Simulation summary

Q: What does r2SCAN+rVV10 give for an unsupported 8-cation-layer HfO2 (011) slab cleaved from the antipolar Pbca phase (indexed with a = 10.0 Å, b = 5.2 Å, c = 5.0 Å, no adsorbates) (remark: not checked against measurements)?
A: The average Bader charge per cation in cation layer 1 from each surface, both sides averaged is 2.57 e, the average Bader charge per cation in cation layer 2 from each surface, both sides averaged is 2.64 e, the average Bader charge per cation in cation layer 3 from each surface, both sides averaged is 2.66 e and the average Bader charge per cation in cation layer 4 from each surface, both sides averaged is 2.66 e.